rhombohedral ErBiO3 [R3c] by r²SCANh => atomic volume 16 Å³ per atom
rhombohedral SrAl2As2O7 [R32] by a fit to the RPA's screening (on r²SCAN's bands) => screening parameter 1.31 Å⁻¹
tetradymite (Bi2Te2S) [R-3m] by r²SCAN+rVV10 => formation energy per atom -0.3 eV atom⁻¹
LuSnSbO6 [P312] by HSE06 hybrid DFT => formation energy per atom -2.2 eV atom⁻¹
cubic MgMo2O4 [Fd-3m] by r²SCAN+U with independent particles and r²SCAN+U's gap, where absorption reaches 1 per μm (remark: by direct transitions alone, 0.42 eV above the indirect gap) => optical absorption edge taken at α = 1 μm⁻¹ 3.62 eV
tetragonal Zn3BeS4 [I-42m] by HSE06 hybrid DFT => HSE06-calculated position of the strongest infrared absorption line 504 1/cm, IR intensity of the strongest mode (HSE06) 1076 km/mol per formula unit, summed intensity of all IR-active modes per unit volume with the HSE06 hybrid functional 19.95 km/mol per Å³, fraction of the total IR intensity in the strongest line (HSE06) 37 %, HSE06 maximum zone-center phonon frequency without the non-analytical term correction 521 1/cm
monoclinic Ho5S7 [C2/m] by linear response in r²SCAN => λep 0.26
rhombohedral KErTe2 [R-3m] by r2SCAN meta-GGA (remark: 4f moments left out) => net magnetization 0.0 μ_B/atom
Hf2InP [P63/mmc] by r²SCAN+rVV10 => net magnetization 0.0 μ_B/atom
monoclinic InTeS [P2_1/c] by r2SCAN meta-GGA => high-frequency dielectric constant ε∞ 11.01
Mg2SeS [P-4m2], temperature: 300, grain: 1 by r2SCAN meta-GGA => lattice thermal conductivity along the most conductive direction at 300 K (BTE, r2SCAN) 22.04 W/m·K, directionally averaged lattice thermal conductivity κl at 300 K for a monoisotopic composition (Peierls–Boltzmann equation, r2SCAN) 21.84 W/m·K, Γ_4ph/Γ_total of heat-carrying phonons at 300 K (r2SCAN, BTE) 10.4 %, cutoff MFP giving half of the total lattice thermal conductivity at 300 K by the BTE with the r2SCAN meta-GGA 99.5 nm, BTE-calculated LTC along the a axis at 300 K using r2SCAN 22.04 W/m·K, BTE-calculated b-direction phonon thermal conductivity κph at 300 K in r2SCAN 22.04 W/m·K
orthorhombic MgZn2Te3 [Imm2] by r²SCAN+rVV10 => lattice thermal conductivity along the most conductive direction at 300 K (BTE, r2SCAN) 14.48 W/m·K